Compound; Symmetry; Method; Remark; Result
RbAlAsH; P3m1; optPBE-vdW; -; cell volume per atom 23.6 Å3/atom
orthorhombic ordered Hf2.5Ti0.5In; C222, No. 21; DFT-r2SCAN; doubtful: the average over energy may be far from the value at the Fermi level itself, and can even change the other way; average DOS within approximately ±0.4 eV of the Fermi level 0.814 states/eV per atom
Ga2ZnSnN4; Pm; DFT-PBEsol; -; θ_D from the mean sound velocity 516.2 K
Rb3MoO3F3; R3; MACE-MPA-0 (machine-learned potential); without LO-TO splitting; maximum zone-center phonon frequency (no LO-TO splitting) 847 cm^-1